First-principles data

rhombohedral TiSn3S7Se [R3m], neutral Se self-interstitial, 24-atom simulation cell by DFT (PBEsol) (remark: doubtful) → total spin magnetic moment of the cell 0.203 μB, largest atomic spin magnetic moment 0.049 μB